Computed values

In the lab, unstrained PbTiO3 (tetragonal perovskite, P4mm) shows a static permittivity of 200 (298 K).
Q: What does PBE give for tetragonal lead(II) titanate [P4mm] (uniaxial ε_[110] = +1.5%, ε⊥ = 0)?
A: The static dielectric constant is 33.4.

Task: estimate the PET-OMat-S (machine-learned potential) result for GeBiSbTe4 [C2/m] (-2% biaxial strain in the (001) plane).
Answer: volume 30.9 Å³/atom

When CdSnO3 (R-3) is measured, the band gap is 3.07 eV (ilmenite).
Q: What does PBEsol give for ilmenite-type cadmium metastannate?
A: The theoretical smallest direct gap is 1.153 eV.

Q: What does RPBE give for InGa3O6 [Cm] (remark: doubtful: it includes the strain energy of another functional's geometry)?
A: The formation energy is -1.54 eV/atom.

Experimentally, NbS2 (P63/mmc) has a band gap of 0 eV (2H, a metal, no gap).
Q: What does rSCAN give for 2H-NbS2 [P63/mmc]?
A: The theoretical band gap is 0.00 eV.

Q: What does SevenNet-l3i5 (machine-learned potential) give for Cr1 N8 Ta7 [P3̄m1]?
A: The shear modulus (Hill average) is 139.4 GPa, the Young's modulus (Hill average) is 362.6 GPa, the Poisson's ratio (Hill average) is 0.300, the longitudinal speed of sound in a polycrystal is 5.945 km/s, the transverse speed of sound in a polycrystal is 3.176 km/s and the elastic Debye temperature is 478.7 K.

Q: What does PBE give for Fe2 Ni5 Pt1 [Pmmm] ((001) biaxial strain, ε∥ = -3%, ε⊥ = 0)?
A: The theoretical band gap is 0.00 eV.

Task: estimate the LDA result for h-boron nitride (+1.6% [11̄00] uniaxial strain) (remark: doubtful).
Answer: hole mass (harmonic mean over directions) 0.942 m_e

Task: estimate the PET-MAD-S 1.6 (machine-learned potential) result for Al3 Cu1 Ir1 [P3m1] (-1.2% (101̄0) biaxial strain).
Answer: volume 15.0 Å³/atom

Task: estimate the PBEsol result for Pt1 Si2 Ti1 [Pmn2₁].
Answer: density of states within about 0.2 eV of the Fermi level 0.429 states/eV per atom

Q: What does AM05 give for As1 Cl1 Li6 O5 [F4̄3m] (+1.5% (001) biaxial strain)?
A: The theoretical band gap is 3.77 eV.

Task: estimate the PBE result for C1 Sn1 Ti2 [P6₃/mmc] (using the Hf₂CSn cell parameters).
Answer: density of states within about 0.2 eV of the Fermi level 0.674 states/eV per atom